Simulation summary

| compound | space group | case | theory | remark | ionization energy [eV] |
|---|---|---|---|---|---|
| ordered Ga2Se1.5Te1.5 | Cm, monoclinic | (010) face, thickness t = 6.1 Å | r²SCAN+rVV10 | - | 5.74 |
| NaMg2InSe4 | I-42m, tetragonal | (100) face, thickness t = 12.5 Å | BEEF-vdW | - | 5.71 |
| Cd5SSe2Te2 | Cm, monoclinic | (010) face, thickness t = 8.8 Å | DFT (r2SCAN) | - | 5.81 |
| rhombohedral KO3I | - | (11-20) face, thickness t = 9.2 Å | PBEsol+D3(BJ) | - | 6.06 |
| SrZn2F6 | C2/m, monoclinic | (010) face, thickness t = 4.0 Å | DFT-PBEsol | - | 7.82 |
| Cd3ZnS3Te | Cm, monoclinic | (010) face, thickness t = 4.1 Å | DFT (LDA) | - | 6.21 |
| Cs2KI3 | - | slab cut parallel to the (11-20) plane, ~10 Å thick ({110} of the parent cubic lattice) | hybrid DFT (HSE06) | - | 5.91 |
| Cu2Ge3O8 | C2/m | (110) surface, 9.7 Å film | HISS | not the ground state | 8.74 |
| CrSbS3 | Pnma, orthorhombic | (001) face, thickness t = 18.8 Å | hybrid DFT (HSE06) | - | 5.81 |
| foordite (SnNb2O6) | - | (001) face, thickness t = 5.6 Å | r²SCAN+D3(BJ) | doubtful: the cells may differ in a second way, such as a distortion that only some of them made, so their differences needn't come from the stated change | 7.25 |
| BaSr3Sb2O | I4mm, tetragonal | (100) face, thickness t = 9.9 Å | BLYP+D3 | - | 1.59 |
| CrI3 | - | 2D form | DFT (r2SCAN) | - | 6.16 |
| KLiZnO2 | C2/m, monoclinic | (110) face, thickness t = 9.4 Å | hybrid DFT (HSE06) | - | 4.48 |
| ZnAlPS | - | slab cut parallel to the (11-20) plane, ~13 Å thick, indexed on the ordered crystal's axes, outermost P replaced by As | hybrid DFT (HSE06) | - | 6.33 |
| ZnMoN2 | P63/mmc, hexagonal | (11-20) face, thickness t = 4.3 Å | r²SCAN+rVV10 | - | 4.40 |
| Mg5STe4 | I-4m2 | (100) surface, 6.7 Å film | DFT-PBEsol | doubtful: the cells may differ in a second way, such as a distortion that only some of them made, so their differences needn't come from the stated change | 5.53 |
| AgHg2BSe4 | I-4, tetragonal | (100) face, thickness t = 14.4 Å | HSE12 | - | 6.15 |
| Sn2HfF8 | - | 2D form | r²SCAN+D3(BJ) | - | 6.73 |
| Sr2YSbO6 | R-3 | (11-20) surface, 8.8 Å film | r²SCAN+D3(BJ)-ATM | - | 5.91 |
| chalcopyrite In0.5Ga0.5Sb | - | (110) face, thickness t = 13.4 Å | HSE03 | - | 4.75 |
| BaHfSe3 | Cmcm, orthorhombic | (001) face, thickness t = 13.0 Å | DFT (r2SCAN) | - | 4.70 |
| RbNiBr3 | P63/mmc | (10-10) surface, 12.5 Å film | DFT-PBEsol | not the ground state | 4.64 |
| MgHg2Zn2Te5 | Imm2 | (100) surface, 4.4 Å film | hybrid DFT (HSE06) | - | 5.55 |
| K2Li2SnTe4 | - | slab cut parallel to the (110) plane, slab thickness of about 9 Å, surface indexed in the ordered cell | N12-SX | - | 5.86 |
| GeTe | P4/m | (001) surface, 9.9 Å film | vdW-DF3-opt2 | - | 5.04 |
| CsRbTlSb | Imm2, orthorhombic | (010) face, thickness t = 12.4 Å | r²SCAN+SOC | - | 1.84 |
| CaPb2Br6 | - | sheet | hybrid DFT (HSE06) | - | 7.65 |
| Cs4RuO4 | C2/m, monoclinic | (010) face, thickness t = 13.2 Å | DFT (LDA) | - | 2.45 |
| IrAsTe | P21/c | (001) surface, 9.3 Å film | DFT (LDA) | - | 4.92 |
| MgHgS2 | Cm | (010) surface, 5.7 Å film | WC | - | 5.43 |
| GaSe | - | 2D form | mTASK | - | 5.79 |
| beta-SrHN | - | (001) face, thickness t = 11.1 Å | vdW-DF-cx | - | 2.59 |